Computed values

Formula & System & Method & Remark & Result \\
\hline
HCl adsorbed on the mixed aluminum/rhodium-terminated (110) face of RhAl already covered with 6.9 chlorine atoms per square nanometer & 1.01 nm² cell & optB88-vdW//rev-vdW-DF2 & the same calculation in rev-vdW-DF2 missed its lab check on clean surfaces; an adsorbed state may be short-lived & adsorption energy ΔE_ads (exothermic negative) -0.41 eV \\
N₂H₄ on Ru(0001) with 1.3 DMBD nm⁻² preadsorbed & 1.59 nm² cell, dmbd: 2,3-dimethylbutadiene & RPBE//rev-vdW-DF2 & the same calculation in rev-vdW-DF2 missed its lab check on clean surfaces & adsorption energy ΔE_ads (exothermic negative) -0.51 eV \\
WCl5 adsorbed on hydroxylated monoclinic HfO2(001), with 7.6 bridging OH per nm² & coverage 0.95 per nm², intact & HSE06-D3//r2SCAN+rVV10 & not checked against measurements; a bond of the surface opens & adsorbate binding energy E_b (more negative = stronger binding) -3.04 eV \\
MoI₄ on C₂H₅/Mo(110) at a precoverage of 3.6 C₂H₅/nm² & 1.12 nm² cell & r2SCAN+rVV10//rev-vdW-DF2 & the same calculation in rev-vdW-DF2 missed its lab check on clean surfaces; an adsorbed state may be short-lived; it may split as it lands & adsorption energy ΔE_ads (exothermic negative) -5.46 eV \\
Al(CH3)2Cl adsorbed on Al-terminated Al3Ta(110) precovered with 17.9 Ta per nm² & 1.4 nm² cell & r2SCAN+rVV10//rev-vdW-DF2 & the same calculation in rev-vdW-DF2 missed its lab check on clean surfaces; a bond is so stretched that an adsorbate may be little more than its pieces; an adsorbed state may be short-lived; it may split as it lands & adsorption energy ΔE_ads (exothermic negative) -4.19 eV; adsorption energy relative to that on the clean surface (positive = destabilized) -2.50 eV \\
SiH3N(CH3)2 adsorbed on Ru/Si-terminated CsCl-type RuSi(110) precovered with 6.2 CO per nm² & 0.97 nm² cell & rev-vdW-DF2 & this method missed its lab check on clean surfaces; the surface itself rearranges; an adsorbed state may be short-lived & adsorption energy ΔE_ads (exothermic negative) -1.45 eV \\
SiH₂Cl₂ on Si-terminated NbSi₂(101̄2) with 9.1 Cl atoms per nm² preadsorbed & 1.53 nm² cell & optB88-vdW//rev-vdW-DF2 & the same calculation in rev-vdW-DF2 missed its lab check on clean surfaces; the surface itself rearranges; the layer rearranges into a lower form than its reference; an adsorbed state may be short-lived; it may split as it lands; the layer has a lower arrangement that the search missed; the search may have missed a lower arrangement of the layer; may include a further rebuilding of the surface & adsorption energy ΔE_ads (exothermic negative) -0.48 eV \\
IrCl₃/IrSi(011) (b < a < c setting, Si-terminated) with 12.7 H/nm² preadsorbed & 1.57 nm² cell & rev-vdW-DF2 & this method missed its lab check on clean surfaces; it may split as it lands & adsorption energy ΔE_ads (exothermic negative) -4.10 eV \\
Si₂H₆ adsorbed on the mixed cobalt/silicon-terminated (100) face of CoSi already covered with 8.5 chlorine atoms per square nanometer & 1.17 nm² cell & r2SCAN+rVV10//rev-vdW-DF2 & the same calculation in rev-vdW-DF2 missed its lab check on clean surfaces; the surface itself rearranges; it may split as it lands; the slab's lower magnetic state isn't used & adsorption energy ΔE_ads (exothermic negative) -0.29 eV \\
SiHCl3 adsorbed on Ni/Si-terminated NiSi(111) precovered with 7.8 Ni per nm² & 1.16 nm² cell & r2SCAN+rVV10//rev-vdW-DF2 & the same calculation in rev-vdW-DF2 missed its lab check on clean surfaces; an adsorbed state may be short-lived; it may split as it lands & adsorption energy ΔE_ads (exothermic negative) -1.92 eV \\
ZrCp(NMe2)3 adsorbed on hydroxylated rutile SnO2(110), with 4.7 terminal OH and 4.7 bridging OH per nm² & coverage 0.78 per nm², intact & RPBE-D3//r2SCAN+rVV10 & not checked against measurements; the gap nearly closes, so it's sensitive to the cell and method; depends on the slab's thickness; at best metastable, as a reacted form is lower in r2SCAN+rVV10 & adsorbate binding energy E_b (more negative = stronger binding) -0.92 eV \\
Si₂Cl₆/PtSi(011) (b < a < c setting, Si-terminated) with 17.7 Pt/nm² preadsorbed & 1.58 nm² cell & optB88-vdW//rev-vdW-DF2 & the same calculation in rev-vdW-DF2 missed its lab check on clean surfaces & adsorption energy ΔE_ads (exothermic negative) -0.94 eV \\